{"formula": "reaction Ir(C2H4)2(acac)* → Ir(C2H4)2* + acac* on Ir(111) precovered with 23.0 B per nm²", "case": "1.61 nm² cell, acac: acetylacetonate", "xc": "harmonic transition-state theory on rev-vdW-DF2", "remark": "this method missed its lab check on clean surfaces' barriers; the layer has a lower arrangement that the search missed; the barrier may be too high, as the path starts above the reactants' lowest state; the search may have missed a lower arrangement of the layer; the saddle is mainly another motion than the bond's breaking; may be too fast, as any rise to the separated fragments isn't counted", "log10 of the forward rate constant in s⁻¹ (200 °C)": 7.0, "log10 of the forward rate constant in s⁻¹ (300 °C)": 8.2, "log10 of the forward rate constant in s⁻¹ (400 °C)": 9.1, "log10 of the reaction probability per collision from the gas (300 °C)": 0.0}
{"formula": "the reaction Ru(Me-amd)2(CO)2* + O* → Ru(Me-amd)2(CO)* + CO2* on Ru(0001) precovered with 5.0 O per nm²", "case": "1.59 nm² cell, Me-amd: N,N'-dimethylacetamidinate", "xc": "harmonic transition-state theory on optB88-vdW//rev-vdW-DF2", "remark": "the same calculation in rev-vdW-DF2 missed its lab check on clean surfaces' barriers; the barrier may be far too high, as the path may not begin at the reactant's lowest pose; a lower path, on which other bonds change too, may exist; the barrier may be too low, as DFT didn't follow the whole path; DFT didn't follow the whole path; may be too fast, as any rise to the separated fragments isn't counted", "log10 of the forward rate constant in s⁻¹ (200 °C, per site at unit coverages)": -13.2, "log10 of the forward rate constant in s⁻¹ (300 °C, per site at unit coverages)": -8.3, "log10 of the forward rate constant in s⁻¹ (400 °C, per site at unit coverages)": -4.8}